| Crystal | Symmetry | System | Functional | Relaxed interlayer spacing (layers 1 and 2 from the top) [Å] | Relaxed interlayer spacing (layers 2 and 3 from the top) [Å] | Relaxed interlayer spacing (layers 3 and 4 from the top) [Å] |
|---|---|---|---|---|---|---|
| Al2Sc intermetallic | Fd-3m, #227 | unsupported 2.84-nm-thick nanosheet with (111) faces, made, 25 atomic layers, both faces Al-terminated and cut 1.64 Å above the next Sc layer | r²SCAN | 1.460 | 0.680 | 0.607 |